Calculated properties

AuZn3 (No. 166), fixed AuAg3 cell | DFT (PBE) (remark: doubtful) | average DOS within approximately ±0.2 eV of the Fermi level 0.321 states/eV per atom | average Fermi velocity 10.54 10⁵ m/s
CoAgGaSb (Pmn21) | DFT (PBEsol) | average DOS within approximately ±0.2 eV of the Fermi level 0.576 states/eV per atom
ZrSi2C2Sn (No. 156) | DFT (PBEsol) | average DOS within approximately ±0.2 eV of the Fermi level 0.561 states/eV per atom
RuCo2PtAl4 (No. 65), ε_biax = -1% in the (001) plane | revPBE | average DOS within approximately ±0.2 eV of the Fermi level 0.333 states/eV per atom
LuNi2Si2 (No. 139), ε_biax = -1% in the (001) plane | DFT-LDA | average DOS within approximately ±0.2 eV of the Fermi level 0.630 states/eV per atom
Ag2YTe2F (No. 65), fixed Na2YTe2F cell | MS2 | average DOS within approximately ±0.2 eV of the Fermi level 0.175 states/eV per atom
NbMoTe4, 2D sheet | RPBE | average DOS within approximately ±0.2 eV of the Fermi level 0.771 states/eV per atom
MoReSe4 (No. 187) | r2SCAN+rVV10 | average DOS within approximately ±0.2 eV of the Fermi level 0.376 states/eV per atom | spin polarisation of the electronic states near the Fermi level 80.56 % | maximum site-projected spin moment 0.950 Bohr magnetons
MoAg (No. 65), ε_biax = -2.4% in the (010) plane | PW91 (remark: doubtful: it relaxed to a cell whose proportions differ from the given one's by over 8%) | average DOS within approximately ±0.2 eV of the Fermi level 0.741 states/eV per atom | average Fermi velocity 5.348 10⁵ m/s | strain energy per atom 11.76 meV atom⁻¹ | average of the two in-plane principal stresses (tension taken as positive) -5.122 GPa
SrHfRu4Si4 (No. 12), ε_biax = +1.6% in the (010) plane | r2SCAN meta-GGA | average DOS within approximately ±0.2 eV of the Fermi level 0.458 states/eV per atom
SrHfP2 (No. 166) | DFT-LDA | average DOS within approximately ±0.2 eV of the Fermi level 0.159 states/eV per atom | average Fermi velocity 6.152 10⁵ m/s
InGaSeTe2, 2D sheet | DFT (PBE) (remark: doubtful: the cell's symmetry or starting geometry may have kept it from a lower structure) | average DOS within approximately ±0.2 eV of the Fermi level 0.216 states/eV per atom